Formula & Space group & Functional & Energy separation ΔE to the next valence band [eV] \\
\hline
Na3PaSn2S6 & C2/m & r²SCAN & 0.50 \\
WHfBaN4 & P21/m & r²SCAN & 0.34 \\